We ran r²SCAN+rVV10 on the (110) facet of tetragonal intermetallic Nb₅WMn₄ (P4/mmm) (6.5-Å-thick slab) and found that its net moment is 0.70 μB per atom.
We ran r²SCAN+D3(BJ) on a neutral vacancy on the Ga sublattice (site 1 of 4) in trigonal Ga₄Al₄TeSe₇ (P3m1) (48-atom supercell, referenced to the pure elements) and found that its defect formation energy is 1.60 eV.
We ran HSE06 on the (001) facet of orthorhombic barium nickel silicide (BaNiSi) (Cmce) (3.8-Å-thick slab) (remark: doubtful: this k-mesh is coarse for a metal) and found that its electron affinity is 3.59 eV.
When the (100) facet of orthorhombic intermetallic HfZrSn (Pnma) (11.7-Å-thick slab) is calculated with HSE06, the calculated band gap is 0.00 eV.
When a slab cut parallel to the (311) plane of purple gold (thickness of about 13 Å, with substitution of the outermost Al by In) is calculated with PBEsol, the calculated band gap is 0.00 eV.
We ran HSE06 on a slab cut parallel to the (100) plane of intermetallic Ti₂ZnAl₃ (around 8 Å in thickness, indices relative to the ordered structure's axes, outermost Al exchanged for Ga) and found that its density of states within about 0.2 eV of the Fermi level is 0.377 states/eV per atom.
We ran PBEsol on the (112̄0) facet of hexagonal cesium rubidium lanthanum oxide (CsRbLa₂O₄) (P6̄m2) (3.7-Å-thick slab) and found that its surface energy is 0.50 J/m².
We ran HSE06 on a neutral Cd-on-Mg antisite in tetragonal magnesium cadmium zinc telluride (Mg₂Cd₃ZnTe₆) (P4̄m2) (calculated in a cell of 24 atoms) and found that its calculated widest gap near the Fermi level is 1.982 eV and its calculated gap between filled and empty levels is 1.982 eV.